At the one-shot HSE06 on r2SCAN+rVV10 orbitals and geometries level, a free-standing (011) slab of antipolar orthorhombic (Pbca) Hf0.5Zr0.5O2 with 3 cation layers (Miller indices referred to a 10.0 × 5.2 × 5.1 Å cell, alternating Hf and Zr planes, clean surface) (remark: not checked against measurements; the film left that phase as it relaxed, and what it became depends on the search; the k-mesh can miss a band edge) shows an ionisation energy (face with the higher vacuum level) of 7.78 eV, an ionisation energy (face with the lower vacuum level) of 7.15 eV, an electron affinity (face with the higher vacuum level) of 2.76 eV, an electron affinity (face with the lower vacuum level) of 2.13 eV and a calculated band gap (counting any surface states) of 5.02 eV.
According to r2SCAN+rVV10, a vacuum-separated HfO2 (111) slab containing 5 cation planes and constructed from the non-centrosymmetric orthorhombic structure (space group Pca2_1) (c as the polar axis, 1 O removed from each side per 45 Å² cell, 2 F added for every O removed) (remark: the same calculation in HSE06 missed its lab check; the k-mesh can miss a band edge) has an ionisation energy (from the bulk band edge, polarization's positive face) of 6.81 eV and an ionisation energy (from the bulk band edge, polarization's negative face) of 9.14 eV.
According to r2SCAN+rVV10, a wurtzite ZnO (10-10) slab model (space group P63mc, 4 cation layers, no substrate) (clean slab) (remark: not checked against measurements; the k-mesh can miss a band edge) has an ionisation energy (mean of both faces) of 5.92 eV, an electron affinity (mean of both faces) of 4.68 eV and a calculated band gap (counting any surface states) of 1.24 eV.
At the one-shot HSE06 on r2SCAN+rVV10 orbitals and geometries level, a freestanding (11-20)-oriented α-Al2O3 (corundum structure, R-3c) film 6 cation layers thick (orientation given for a 4.8 × 4.8 × 13.0 Å bulk cell, each surface carrying 2 adsorbed H2O per 36 Å²) (remark: this method missed its lab check; sensitive to the arrangement of H; the k-mesh can miss a band edge) shows an ionisation energy (from the bulk band edge, mean of both faces) of 7.30 eV.
At the one-shot HSE06 on r2SCAN+rVV10 orbitals and geometries level, a free-standing rutile (P42/mnm) TiO2(001) slab with 10 cation layers (-2% in-plane biaxial strain, unpassivated) (remark: not checked against measurements; the k-mesh can miss a band edge) shows an ionisation energy (face with the higher vacuum level) of 7.08 eV and an ionisation energy (face with the lower vacuum level) of 7.07 eV.
According to HSE06 on r2SCAN+rVV10 geometries, a substrate-free ZrO2 film 2 cation layers thick, cut parallel to the (100) plane of the monoclinic P21/c crystal (clean slab) (remark: this method missed its lab check; the k-mesh can miss a band edge) has an ionisation energy (from the bulk band edge, mean of both faces) of 8.25 eV.
According to one-shot HSE06 on r2SCAN+rVV10 orbitals and geometries, a free-standing (0001) film of 6 cation layers cut from hexagonal (P-3m1) La2O3 (pristine surface, indexed using lattice parameters 3.9, 3.9 and 6.1 Å) (remark: this method missed its lab check; the k-mesh can miss a band edge) has an ionisation energy (from the bulk band edge, mean of both faces) of 6.38 eV.
According to r2SCAN+rVV10, an isolated slab of 8 cation layers cleaved from bulk Fm-3m fluorite CeO2 parallel to (110) (NH substituted for O on both faces, 2 per face per 42 Å² cell) (remark: not checked against measurements; sensitive to the arrangement of H; the k-mesh can miss a band edge) has an ionisation energy (mean of both faces) of 4.51 eV, an electron affinity (mean of both faces) of 3.30 eV and a calculated band gap (counting any surface states) of 1.21 eV.
At the r2SCAN+rVV10 level, an unsupported slab model of β-Ga2O3(010) built from 9 cation layers of the C2/m crystal (pristine surface, indexed using lattice parameters 12.2, 3.0 and 5.8 Å) (remark: not checked against measurements; the k-mesh can miss a band edge) shows an ionisation energy (mean of both faces) of 6.75 eV, an electron affinity (mean of both faces) of 4.87 eV and a calculated band gap (counting any surface states) of 1.89 eV.
At the one-shot HSE06 on r2SCAN+rVV10 orbitals and geometries level, a (210)-cut slab of B1-MgO (Fm-3m) with 16 cationic layers and vacuum on both sides (2×1 lateral supercell (A = 39 Å²), top and bottom surfaces each carrying 2 H2O) (remark: this method missed its lab check; sensitive to the arrangement of H; the k-mesh can miss a band edge) shows an ionisation energy (from the bulk band edge, mean of both faces) of 5.87 eV.